First-principles data

Task: estimate the r²SCAN+D3(BJ) result for the neutral Se vacancy (site 1 of 7) in V2Pt2SSe7 in #6 (24-atom cell).
Answer: mean radial displacement of the defect's first coordination shell (positive outward) 0.307 Å and maximum atomic displacement in the host lattice 0.662 Å

Q: What does r²SCAN give for the neutral Ac vacancy in Ac2O3 in #164 (30-atom cell)?
A: The mean radial displacement of the defect's first coordination shell (positive outward) is 0.377 Å and the maximum atomic displacement in the host lattice is 0.927 Å.

Task: estimate the HSE06 result for a neutral B vacancy (site 2 of 2) in Cd5B3O9Cl in Cm (36-atom cell).
Answer: mean radial displacement of the defect's first coordination shell (positive outward) -0.023 Å and maximum atomic displacement in the host lattice 0.910 Å

Task: estimate the r²SCAN result for a neutral Te vacancy in CuHg2GaTe4 in I-4 (32-atom cell).
Answer: mean radial displacement of the defect's first coordination shell (positive outward) -0.097 Å and maximum atomic displacement in the host lattice 1.709 Å

Q: What does r²SCAN give for the neutral Cs vacancy in Cs2BaSn2S4 in #12 (27-atom cell)?
A: The mean radial displacement of the defect's first coordination shell (positive outward) is -0.063 Å and the maximum atomic displacement in the host lattice is 0.353 Å.

Q: What does r²SCAN give for a neutral Ni vacancy (site 3 of 5) in WNi14Ga in P4/mmm (32-atom cell)?
A: The mean radial displacement of the defect's first coordination shell (positive outward) is -0.018 Å and the maximum atomic displacement in the host lattice is 0.028 Å.

Task: estimate the r²SCAN result for the neutral In vacancy (site 4 of 6) in In6AlAs2Sb5 in #8 (42-atom cell).
Answer: mean radial displacement of the defect's first coordination shell (positive outward) -0.355 Å and maximum atomic displacement in the host lattice 0.473 Å

Q: What does r²SCAN give for a neutral La-on-Al antisite in La2Cu3Al in P63/mmc (36-atom cell)?
A: The mean radial displacement of the defect's first coordination shell (positive outward) is 0.327 Å and the maximum atomic displacement in the host lattice is 0.435 Å.

Q: What does r²SCAN give for the neutral N vacancy (site 4 of 5) in Ga8N7P in #8 (32-atom cell)?
A: The mean radial displacement of the defect's first coordination shell (positive outward) is 0.006 Å and the maximum atomic displacement in the host lattice is 0.203 Å.

Task: estimate the r²SCAN result for the neutral Ge vacancy (site 3 of 4) in SnSi7Ge8 in #38 (32-atom cell).
Answer: mean radial displacement of the defect's first coordination shell (positive outward) -0.656 Å and maximum atomic displacement in the host lattice 2.507 Å

Task: estimate the r²SCAN result for a neutral Al-on-Cu antisite (site 2 of 2) in TiCu6Al6 in C2/m (26-atom cell).
Answer: mean radial displacement of the defect's first coordination shell (positive outward) 0.048 Å and maximum atomic displacement in the host lattice 0.120 Å

Task: estimate the PBEsol result for the neutral Se vacancy (next to 2 As) in BaAs2Te2Se6 in #2 (33-atom cell).
Answer: mean radial displacement of the defect's first coordination shell (positive outward) -0.494 Å and maximum atomic displacement in the host lattice 0.946 Å

Q: What does r²SCAN give for the neutral Al vacancy in Cu3AlTe4 in #121 (32-atom cell)?
A: The mean radial displacement of the defect's first coordination shell (positive outward) is -0.028 Å and the maximum atomic displacement in the host lattice is 0.058 Å.

Task: estimate the r²SCAN result for a neutral Cu-on-Ti antisite in ZrTiPd2Cu2Al2 in #115 (32-atom cell).
Answer: mean radial displacement of the defect's first coordination shell (positive outward) -0.049 Å and maximum atomic displacement in the host lattice 0.371 Å

Q: What does r²SCAN give for the neutral Sr vacancy in SrAgAl6 in #123 (32-atom cell)?
A: The mean radial displacement of the defect's first coordination shell (positive outward) is -0.030 Å and the maximum atomic displacement in the host lattice is 0.090 Å.

Q: What does r²SCAN give for a neutral Pd vacancy (site 2 of 4) in Y3Pd8Cu in Cm (36-atom cell)?
A: The mean radial displacement of the defect's first coordination shell (positive outward) is -0.219 Å and the maximum atomic displacement in the host lattice is 0.403 Å.

Task: estimate the r²SCAN result for the neutral Hf vacancy in Hf4Ru7Si6 in #229 (34-atom cell).
Answer: mean radial displacement of the defect's first coordination shell (positive outward) -0.070 Å and maximum atomic displacement in the host lattice 0.146 Å

Q: What does r²SCAN give for a neutral Cr-on-Ti antisite in TiCrCo2 in #123 (32-atom cell) (remark: doubtful)?
A: The mean radial displacement of the defect's first coordination shell (positive outward) is -0.015 Å and the maximum atomic displacement in the host lattice is 0.053 Å.

Task: estimate the r²SCAN result for the neutral Co vacancy (site 1 of 4) in Ti3TaCo8 in #160 (36-atom cell) (remark: doubtful).
Answer: mean radial displacement of the defect's first coordination shell (positive outward) -0.085 Å and maximum atomic displacement in the host lattice 0.097 Å

Task: estimate the r²SCAN result for a neutral O vacancy (next to 2 Fe) in Ba3HfFe2O9 in P-3m1 (30-atom cell).
Answer: mean radial displacement of the defect's first coordination shell (positive outward) 0.205 Å and maximum atomic displacement in the host lattice 0.205 Å

Task: estimate the r²SCAN result for a neutral Ta-on-Pt antisite (site 1 of 4) in Ta2Pt9Ni in #123 (24-atom cell).
Answer: mean radial displacement of the defect's first coordination shell (positive outward) -0.018 Å and maximum atomic displacement in the host lattice 0.044 Å

Task: estimate the r²SCAN result for the neutral Ge vacancy (site 3 of 6) in Ge3Si in #160 (72-atom cell).
Answer: mean radial displacement of the defect's first coordination shell (positive outward) -0.630 Å and maximum atomic displacement in the host lattice 2.259 Å

Q: What does r²SCAN give for a neutral Ag-on-Ga antisite (next to 6 Ag and 6 Ga) in Ag6ZnGa5 in #12 (36-atom cell)?
A: The mean radial displacement of the defect's first coordination shell (positive outward) is -0.008 Å and the maximum atomic displacement in the host lattice is 0.145 Å.

Task: estimate the HSE06 result for the neutral O vacancy (site 1 of 3) in Sr2MnGe2O7 in #113 (48-atom cell).
Answer: mean radial displacement of the defect's first coordination shell (positive outward) -0.330 Å and maximum atomic displacement in the host lattice 0.378 Å